Calculations on the band of the twist of CH2 bonded to C and N (the lower in wavenumber of 2 such; one mode per cell) at the reacting site after the step Hf(NEtMe)4 → Hf(NEtMe)3* + NEtMe* on bare β-Si3N4(0001) (1.5 nm² cell) with DFT-PBEsol (remark: not checked against measurements; the product may have lower forms) yield an infrared intensity per cell for polarization perpendicular to the surface of 0.6 km/mol.
Calculations on the reaction Ge2H6(g) → GeH3* + GeH3* (dissociative adsorption; GeH3 goes to the Si atom and GeH3 to the Ge atom) at the two atoms of one dimer (bare Si and bare Ge) on H-terminated Si(001)-(2×1) except at the reaction site (periodic surface cell, 2.36 nm²) with rev-vdW-DF2//r2SCAN+rVV10 (remark: not checked against measurements; other bonds change too; the product isn't quite the equation's) yield an energy of the product relative to the separated reactants of -1.02 eV.
Calculations on an intermediate species in the vapor-phase ligand exchange of WOCl4 with AlH3 producing WH(O)Cl3 and AlH2Cl (spin singlet, original and newly formed bonds coexisting) with r2SCAN-D4//ωB97X-D3(BJ) (remark: not checked against measurements) yield an enthalpy change from the free reactants at 298 K of -98.2 kJ mol⁻¹.
With ωB97X-D3(BJ), we obtain for gaseous SbO2Cl⁺ (doublet, cation of: chlorodioxoantimony) a highest oxygen atomic spin population (Hirshfeld) of 0.96 and a Hirshfeld spin population ρ_spin(Cl) of 0.01.
With HSE06-D3(BJ)//r2SCAN+rVV10, we obtain for the reaction GaI2* + F* + HI(g) → GaI3* + HF(g) at a top Ga atom (originally bonded to 3 F and 2 O) on F-terminated β-Ga2O3(010) (11.6 F/nm²) (1.37 nm^2 surface supercell) (remark: not checked against measurements; a state may be metastable; the surface is metastable, as it has a lower form) a reaction energy of the ligand uptake step of -0.41 eV.
Calculations on thermal ALD of RhAl on Al/Rh-terminated RhAl(110) from [RhCl(CO)2]2, then Al(CH3)2Cl, then H2 (doses: 10 Pa for 2 s then 100 Pa for 10 s then 100 Pa for 10 s, with 5 s purges) with a mean-field microkinetic model on r2SCAN+rVV10//rev-vdW-DF2 (worse than guessing on published processes) (remark: this model missed its lab check; growth from the precursor alone may be false; the model has no sink for the precursor's carbon, so any that stays limits growth; no sign that the precursor is stable) yield an ALD process window, max. temperature (50–400 °C scanned) of 300 °C.
With scalar-relativistic r2SCAN, we obtain for an isolated Li⁰–Ru⁰ atom pair (lowest-energy state found, separate α and β spatial orbitals) a number of unpaired electrons (nα − nβ) at r = 0.8 Å of 1, a number of unpaired electrons (nα − nβ) at r = 0.9 Å of 1, a number of unpaired electrons (nα − nβ) at r = 1 Å of 1, a number of unpaired electrons (nα − nβ) at r = 1.1 Å of 1, a number of unpaired electrons (nα − nβ) at r = 1.2 Å of 1 and a number of unpaired electrons (nα − nβ) at r = 1.3 Å of 1.
Calculations on the gas-phase dissociative ionization e⁻ + La(iPr-fmd)2 → La(iPr-fmd)⁺ (rearranged) + iPr-fmd + 2 e⁻ (iPr-fmd: N,N'-diisopropylformamidinato) with ωB97M-V//ωB97X-D3(BJ) (remark: not checked against measurements) yield a 0 K thermochemical limit for the reaction of 9.27 eV.
Calculations on the gas-phase dissociative ionization e⁻ + La(SH)3 → La(SH)2 + SH⁺ + 2 e⁻ with CCSD(T)//ωB97X-D3(BJ) (remark: not checked against measurements) yield a 0 K thermochemical limit for the reaction of 14.40 eV.
With vdW-DF2, we obtain for HNMe2 adsorbed on bare Co(0001) (coverage 1.19 per nm², intact) a shortest bond from adsorbate N to surface Co of 2.26 Å.
With DFT (r2SCAN), we obtain for a Ga atom (bonded to 4 O; 3.55 Å from the defect) at an O vacancy holding one H (charge +1; as H on metal; the missing O was bonded to 2 In and 2 Zn; nearest metals In at 2.0 Å, Zn at 2.2 Å, Zn at 2.2 Å, In at 2.6 Å and Zn at 3.2 Å) in amorphous InGaZnO4 (remark: such values missed their lab check; a learned potential made the glass) a NQCC C_Q for Ga-71 of 8.2 MHz and an asymmetry ηQ of the quadrupole coupling tensor of 0.34.
With DFT (r2SCAN), we obtain for an O atom (bonded to 2 In and 2 Zn; 2.52 Å from the defect) at an O vacancy (charge 0; the missing O was bonded to 2 In and 2 Zn; nearest metals In at 1.6 Å, Zn at 1.8 Å, Zn at 2.1 Å, In at 2.3 Å and Ga at 3.7 Å) in a-In–Ga–Zn–O with cation ratio In:Ga:Zn = 5:1:6 (remark: such values missed their lab check; a learned potential made the glass) a nuclear quadrupole coupling constant C_Q of ¹⁷O of -2.49 MHz and an asymmetry ηQ of the quadrupole coupling tensor of 0.64.
With rev-vdW-DF2, we obtain for cleavage of iodine from surface-bound SiF3I, with SiF3 and I both staying adsorbed, on CoSi2(111) terminated by silicon a transition-state Si–I bond length for the bond being broken of 2.58 Å, a magnitude of the TS imaginary frequency with the slab atoms held fixed of 78 cm^-1, a q_ads(TS), net Bader charge of -0.01 e and a ZPE difference between transition state and initial state of -0.02 eV.
Calculations on As(OEt)3 adsorbed on bare Cu(111) (coverage 0.67 per nm², reacted: split into C4H10AsO2 (on Cu) and C2H5O (on Cu), 1 As-O bond opened) with vdW-DF2 (remark: the same calculation in r2SCAN+rVV10 missed its lab check; other products may be lower) yield an adsorption energy of the reacted state relative to the gas-phase molecule (negative if exothermic) of -0.85 eV.
With ωB97M-V//r2SCAN+rVV10, we obtain for the reaction La-O-H* + HfCl4 → La-O-HfCl3* + HCl (next cycle's ligand exchange; following O-H* + LaCp3 → O-La(C5H5)2* + CpH and then O-La(C5H5)2* + H2O → O-La(C5H5)(OH)* + CpH and then O-La(C5H5)(OH)* + H2O → O-La(OH)2* + CpH; the grafted La is bonded to two O and two OH of the surface) on α-cristobalite SiO2(101) with 4.9 Q3 silanols (single Si-OH) per nm² (periodic surface cell, 1.63 nm²) (remark: r2SCAN+rVV10 missed its lab check on barriers; a higher saddle may lie on the way; a lower path may exist; other bonds change too; the reference surface relaxed to a lower form) an activation energy from the adsorbed state of 2.13 eV, an apparent barrier referenced to separated reactants of -0.63 eV, a reverse activation barrier measured from the adsorbed final state of 0.04 eV and an overall reaction barrier, maximum energy rise from any state to a subsequent state, including product desorption of 2.50 eV.
Calculations on sulfur incorporated on the aluminum sublattice at the Σ5 (210) symmetric tilt grain boundary about [001] in CsCl-type RuAl (2.51 solute atoms/nm²) with LAK + Landauer transport (remark: the same calculation in r2SCAN missed its lab check on pure metals' clean boundaries; may not be converged) yield a solute-induced increase in specific grain boundary resistance of 0.79 fΩ m², a RA of 2.73 fΩ m², an electron reflection coefficient R (mean) of 78.4 % and a ballistic Landauer conductance per unit area of 0.2869 ×10¹⁵ S/m².
With PBE0-D3(BJ)/SMD//B3LYP-D4, we obtain for the reaction Si(OH)2F-SiH3 + H2O (Si-Si cleavage, aqueous, Si cluster model) (extra explicit H2O: 3, medium: pure water, mechanism: associative) (remark: this method missed its lab check) an activation free energy at 25 °C (largest rise from the reactants or any earlier minimum) of 81.4 kJ mol⁻¹ and a log10 of the pseudo-first-order Eyring rate constant per bond in s⁻¹ at 25 °C in pure water of -1.5.
Calculations on the gas-phase protolysis Ni(tmeda)Cl2 + HI → Ni(tmeda)ClI + HCl (tmeda: tetramethylethylenediamine) with transition-state theory with Eckart tunneling on ωB97M-V//ωB97X-D3(BJ) (remark: this method missed its lab check on rates) yield a log10 per-collision reaction probability (HPL, 100 °C) of -4.5, a log10 per-collision reaction probability (HPL, 200 °C) of -4.5, a log10 per-collision reaction probability (HPL, 300 °C) of -4.5 and a log10 per-collision reaction probability (HPL, 400 °C) of -4.5.
Calculations on an O atom (bonded to 2 In and 2 Zn; 2.48 Å from the defect) at an O vacancy (charge +2; the missing O was bonded to 3 In; nearest metals In at 2.5 Å, In at 2.5 Å, In at 2.5 Å, In at 3.3 Å and Zn at 3.4 Å) in amorphous In-Ga-Zn oxide (In:Ga:Zn = 2:1:2) with HSE06 on r2SCAN geometries (remark: such values missed their lab check; a learned potential made the glass; includes a lasting rearrangement of the glass) yield a nuclear quadrupole coupling constant C_Q of ¹⁷O of -1.90 MHz.
With PBEsol + Boltzmann transport with a constant mean free path, we obtain for L12 LaSn3 [Pm-3m, #221] (geometry optimized at the r²SCAN level) (remark: not checked against measurements) a transverse orbital magnetoresistance Δρ/ρ at Bλ = 100 T nm (averaged over three axes) of 2.7 %, a transverse orbital magnetoresistance Δρ/ρ at Bλ = 1000 T nm (averaged over three axes) of 53 %, a longitudinal Lorentz-force magnetoresistance Δρ/ρ0 (three-axis mean, B × mean free path = 100 T nm) of 1.7 % and a longitudinal Lorentz-force magnetoresistance Δρ/ρ0 (three-axis mean, B × mean free path = 1000 T nm) of 25 %.
With DFT (r2SCAN), we obtain for a substitutional silver impurity at the titanium site in Ti2AlC [P63/mmc, #194] an Ag Bader charge of -0.63 e, an Ag site moment, m(Ag) of 0.0 Bohr magnetons, a trace of the relaxation volume tensor of 1.7 Å^3, a d_min(Ag-C) of 2.42 Å, a d_min(Ag-Al) of 2.70 Å and a d_min(Ag-Ti) of 3.08 Å.
Calculations on the reaction MoO(NH)(OH)Cl2* → Mo(NH)(OH)Cl2* + O* on Mo/N-terminated β-Mo2N(001) with harmonic transition-state theory on optB88-vdW//rev-vdW-DF2 (remark: the same calculation in rev-vdW-DF2 missed its lab check on barriers) yield a log10 of the forward rate constant in s⁻¹ at 200 °C of -0.9, a log10 of the forward rate constant in s⁻¹ at 300 °C of 1.5 and a log10 of the forward rate constant in s⁻¹ at 400 °C of 3.3.
Calculations on EtOH adsorbed on bare α-Al2O3(0001) (associative (non-dissociative) adsorption at 0.73 nm⁻²) with rev-vdW-DF2//r2SCAN+rVV10 yield a binding energy to the surface (negative if bound) of -1.59 eV.
With LAK on r2SCAN geometries, we obtain for an O atom (bonded to 2 In and 1 Ga; 3.83 Å from the defect) at interstitial H (charge +1; as a hydroxyl; nearest metals In at 2.7 Å, In at 2.7 Å, In at 2.9 Å, Ga at 2.9 Å and In at 3.0 Å) in indium gallium oxide (amorphous, 1 In per 1 Ga) (remark: such values missed their lab check; a learned potential made the glass) a nuclear quadrupole coupling constant C_Q of ¹⁷O of 3.67 MHz.